First-principles data

| Formula | Space group | Case | Theory | Remark | Result |
|---|---|---|---|---|---|
| hafnium tin sulfide HfSnS4 | P21 | - | GGA-PBEsol | - | minimum nearest-neighbour distance 2.453 Å |
| indium aluminum antimonide InAl2Sb3 | P3m1 | neutral Al vacancy (site 2 of 2), 24-atom supercell, elemental reference states | GGA-PBEsol | doubtful: it includes the strain energy of another functional's geometry | energy of formation 1.82 eV |
| KNaTaNbO6 | F-43m | - | GGA-PBE | - | formation energy per atom -2.60 eV per atom |
| L11 CuNi | - | neutral Cu vacancy, Cu-rich environment, 32 atoms per supercell | GGA-PBEsol | - | energy of formation 1.49 eV |
| Fe3CoNi3 | Imm2 | - | GGA-PBEsol | - | DOS near EF (about ±0.2 eV) 1.022 states/eV per atom; spin polarization ratio near the Fermi energy -57.85 %; maximum spin magnetic moment on a single atom 2.540 Bohr magnetons |
| cadmium mercury zinc sulfide Cd2HgZn2S5 | R3m | (11-20)-oriented surface, film thickness 6.0 Å | PET-MAD-S 1.6 (machine-learned potential) | - | γ_surf 0.40 J m⁻² |
| cobaltous fluoride | P42/mnm | neutral Li interstitial, 24-atom simulation cell, -1.6% equibiaxial strain parallel to (001) | PW91 | - | net spin magnetization integrated over the cell 23 Bohr magnetons; maximum spin magnetic moment on a single atom 2.623 Bohr magnetons |
| SnGeSe4 | P-3m1 | substitutional Al impurity at the Sn site, substituted fraction x = 1/4 | rev-vdW-DF2 | - | energy of substitution -0.82 eV |
| thallium fluorosilicate | Fm-3m | substitutional Zn impurity at the Tl site, substituted fraction x = 1/8 | PBE0@PBE | - | computed widest band gap in the vicinity of the Fermi level 3.026 eV; computed HOMO-LUMO gap 2.657 eV; net spin magnetization integrated over the cell 1 Bohr magnetons; maximum spin magnetic moment on a single atom 0.442 Bohr magnetons |
| NaGaO2 | R-3m | neutral H interstitial, 28-atom cell, from the pure elements | SevenNet-l3i5 (machine-learned potential) | - | energy of formation 1.63 eV |
| Mn-Au compound MnAu2 | I4/mmm | - | SevenNet-l3i5 (machine-learned potential) | - | formation energy per atom -0.14 eV per atom |
| tungsten titanium vanadium oxide W2TiVO8 | Immm | - | r²SCAN | not the ground state | DOS near EF (about ±0.4 eV) 0.271 states/eV per atom; spin polarization ratio near the Fermi energy 47.70 %; maximum spin magnetic moment on a single atom 1.505 Bohr magnetons |